* Ga vacancy with added 2 H near the interface of amorphous SiO2 on amorphous InGaZnO4 (model 2), d_int = 2.4 Å (in a-InGaZnO4, from interface #1): DFT (r2SCAN) (remark: one site in one model; includes a wider rearrangement of the stack; not checked against measurements) ΔE of the passivation reaction with H2 molecules as reference, EF = midgap of a-InGaZnO4 (ΔE < 0 exothermic) -3.99 eV
* the gas-phase ion-pair formation e⁻ + SiCl3(OMe) → SiCl2(OMe)⁺ + Cl⁻ + e⁻: PBE0-D3(BJ)//ωB97X-D3(BJ) (remark: not checked against measurements) thermodynamic threshold energy at 0 K 8.53 eV
* the gas-phase dissociation SiH2(iBu)⁻ → SiH(iBu) + H⁻: ωB97M-V//ωB97X-D3(BJ) (remark: not checked against measurements) dissociation energy at 0 K 3.29 eV
* short-circuited Ru/wz-Al0.86Sc0.14N/Ru heterostructure with all layers (0001)-oriented, abrupt-interface single-domain model, film of 8 cation layers, zigzag-chain ordering of the minority cation, hcp Ru coherently strained to the film: r2SCAN+rVV10 (remark: not checked against measurements) normal component of the electric field within the film (negative if directed against the polarisation) 1.9 MV/cm
* hydroxyl-terminated MgO(111) with 13.1 bridging OH groups per square nanometer, Hf atom (bonded to 4 Cl, and to 3 O of the surface) of intact adsorbed HfCl4, surface coverage 1.09 nm⁻²: HSE06 ΔSCF on r2SCAN+rVV10 geometries (remark: not checked against measurements; less sure for a transition metal in a compound) Hf 4f7/2 chemical shift referenced to the hafnium atom bonded to 4 Cl in the free HfCl4 molecule -4.47 eV
* reactant complex of the gas-phase abstraction Cu(iPr-amd) + Cl → Cu(CH3CH(CH2)NC(CH3)NCH(CH3)CH3) + HCl, doublet; iPr-amd: N,N'-diisopropylacetamidinate: PBE0-D3(BJ)//ωB97X-D3(BJ) (remark: not checked against measurements) ΔH(298 K) relative to separated reactants -341.7 kJ/mol
* a free-standing (100) film of 6 cation layers cut from brookite (Pbca) TiO2, indexed on a 9.2 × 5.4 × 5.1 Å cell, with 1 × (O replaced by 2 F) on each face per 28 Å² cell: one-shot HSE06 on r2SCAN+rVV10 orbitals and geometries (remark: not checked against measurements; one-shot gaps come out too wide in this compound; the k-mesh can miss a band edge) electron affinity from the bulk CBM, averaged over both surfaces 5.18 eV
* substitutional N at the O site in low-density amorphous InGaZnO4 (ρ = 5.53 g/cm³), O site, original bond lengths 1.96 Å (Zn), 2.05 Å (In), 2.07 Å (In), Fermi energy at the CBM, relative to ½N2 and ½O2: DD-PBE0 (remark: a learned potential made the glass; not checked against measurements, and a related check on crystals missed; one site in one model) energy of formation for charge state -1 3.36 eV
* Si2N2O (Cmc21), N on O's site, charge -1, Cs symmetry: PBEsol at r2SCAN's lattice average N–Si bond length over 2 bonds to the defect N 1.627 Å
* cyclo[CCCH2CH2CHCCH2CH] surface species on iridium (211): RPBE//rev-vdW-DF2 (remark: the same calculation in rev-vdW-DF2 missed its lab check) E_f (vs. CH4(g), H2(g)) 8.81 eV
* the gas-phase abstraction Ru(cymene)(chd) + H → Ru(cyclo[C(C(CH3)2)CHCHC(CH3)CHCH])(chd) + H2, chd: 1,3-cyclohexadiene, cymene: p-cymene: transition-state theory with Eckart tunneling on ωB97M-V//ωB97X-D3(BJ) (remark: not checked against measurements) log₁₀ of the rate coefficient in cm³ molecule⁻¹ s⁻¹ at 100 °C in the high-pressure limit -13.4, log₁₀ of the rate coefficient in cm³ molecule⁻¹ s⁻¹ at 200 °C in the high-pressure limit -12.8, log₁₀ of the rate coefficient in cm³ molecule⁻¹ s⁻¹ at 300 °C in the high-pressure limit -12.4, log₁₀ of the rate coefficient in cm³ molecule⁻¹ s⁻¹ at 400 °C in the high-pressure limit -12.1
* gaseous IrOI2⁻, triplet, anion of: diiodooxoiridium: ωB97X-D3(BJ) harmonic frequency ω_1 (of 6 modes, lowest first) 54 cm⁻¹, harmonic frequency ω_2 (of 6 modes, lowest first) 80 cm⁻¹, harmonic frequency ω_3 (of 6 modes, lowest first) 97 cm⁻¹, harmonic frequency ω_4 (of 6 modes, lowest first) 165 cm⁻¹, harmonic frequency ω_5 (of 6 modes, lowest first) 206 cm⁻¹, harmonic frequency ω_6 (of 6 modes, lowest first) 979 cm⁻¹
* disordered RuO2 layer on Ru(0001), with 3.8 OH per nm² (a model of ruthenium's native oxide), reaction O-H* + TiCl4 → O-TiCl3* + HCl, 1.57 nm² cell: rev-vdW-DF2//r2SCAN+rVV10 (remark: r2SCAN+rVV10 missed its lab check on barriers; a structure isn't fully relaxed; its electronic state is in doubt; one patch of a glass that a learned potential made; other bonds change too) transition-state energy relative to the separated reactants -0.66 eV
* Ta4N5 (I4/m), Co atom occupying a N lattice site, lowest-energy inequivalent site: PBEsol on r2SCAN geometries (remark: not checked against measurements) Co impurity formation energy, referenced to bulk Co and N2 3.32 eV
* the gas-phase reaction Ti(N(CH3)2)4 + SiH(NH2)3 → TiH(N(CH3)2)3 + Si(NH2)3(N(CH3)2), second reactant: a molecular model of a hydride on nitride; surface modeled: silicon nitride: PBE0-D3(BJ)//ωB97X-D3(BJ) (remark: not checked against measurements) reaction enthalpy ΔHr (298 K) 28.6 kJ/mol
* wurtzite-structure AlN containing 8.33 at.% magnesium and 8.33 at.% zirconium relative to total cations, (0001)-oriented film at -1% biaxial strain, single Al40Mg4Zr4N48 special quasirandom structure: r2SCAN+rVV10 mean in-plane Born effective charge of N (plane normal to c) -2.61 e, average Born effective charge of N along the c axis -2.78 e
* hafnium zirconate (Pc), Cu atom occupying a Hf lattice site, polar orthorhombic phase, Hf and Zr in alternate (001) planes, charge +1, spin 2, about C1 symmetry, nucleus: Zr with 7 O at 2.04 to 2.30 Å, 3.62 Å from the atom with the most spin: hybrid DFT (HSE06) (remark: hardly checked against measurements for such a metal; this charge is never the stable one; a lower, rearranged state exists; the isotropic part is numerically unsure by about 3 MHz; the isotropic part lacks core polarization) isotropic hyperfine parameter a for zirconium-91 -3.07 MHz
* gaseous NbF5(AsH3), name: (arsine)pentafluoroniobium: binary-encounter-Bethe (BEB) theory on Hartree-Fock orbitals with an ωB97M-V threshold (remark: not checked against measurements; Hartree-Fock's electronic state may differ from DFT's) total electron-impact ionization cross section at 12 eV 0.0481 Å², total electron-impact ionization cross section at 15 eV 0.378 Å², total electron-impact ionization cross section at 20 eV 1.86 Å², total electron-impact ionization cross section at 30 eV 5.74 Å², total electron-impact ionization cross section at 50 eV 9.65 Å², total electron-impact ionization cross section at 70 eV 11.2 Å²
* In3AlAs4 (P-43m), Mg on In's site, an ordered alloy: hybrid DFT (HSE06) shortest Mg–As bond length, q = -1 2.58 Å, displacement of Mg from the lattice site in charge state -1 0.01 Å
* decomposition of surface-bound Si2H6 to surface-bound SiH3SiH2 and H on Mo(110) with 7.1 coadsorbed F atoms per nm², lateral cell area: 1.12 nm²: harmonic transition-state theory on r2SCAN+rVV10//rev-vdW-DF2 (remark: the same calculation in rev-vdW-DF2 missed its lab check on clean surfaces' barriers; the layer rearranges into a higher form than its reference, and a lower one may exist; an adsorbate has partly split; the barrier may be far too high, as the path may not begin at the reactant's lowest pose) 300 °C reverse rate constant per site at unit coverages, log10(k/s⁻¹) 0.0
* wurtzite Al0.75Sc0.25N with hafnium substituted on 12.5% of cation sites and a compensating cation-vacancy concentration of 4.17% of cation sites, unstressed, one Al28Sc12Hf6N48 SQS, uniform polarity inversion across the flat-layer hexagonal state: r2SCAN+rVV10 V‡ per cation site 22.59 Å3, c/a ratio at the saddle point 1.292, computed band gap Eg (at the transition state) 2.31 eV
* Ca-doped polar orthorhombic (Pca2_1) ZrO2 with Ca on 3.12% of cation sites, compensating vacancies on 1.56% and uncompensated vacancies on 3.12% of the O sites, cell and ions relaxed to zero stress, single Zr31CaO61 SQS cell, single-domain state, 1 along the long axis, 3 along P measured from the fluorite phase: r2SCAN+rVV10 (remark: not checked against measurements) 33 component of the piezoelectric strain tensor d -4.0 pm/V, 31 component of the piezoelectric strain tensor d -0.4 pm/V, 32 component of the piezoelectric strain tensor d -3.3 pm/V, 15 component of the piezoelectric strain tensor d -1.6 pm/V, 24 component of the piezoelectric strain tensor d 8.7 pm/V, piezoelectric strain coefficient d33,f of a laterally clamped film, along c -5.29 pm/V
* removal of one chlorine atom from an isolated InCl(NH3) molecule to leave In(NH3): ωB97M-V//ωB97X-D3(BJ) (remark: not checked against measurements) 0 K bond dissociation energy 4.58 eV
* tetragonal germanium oxide, H in an interstitial position next to a Ga atom occupying a Ge lattice site, defect charge 0, C1 point symmetry: HSE06 at r2SCAN's lattice length of the defect's H-O bond 0.980 Å, d(H···O) from the defect H to the closest acceptor it faces 1.962 Å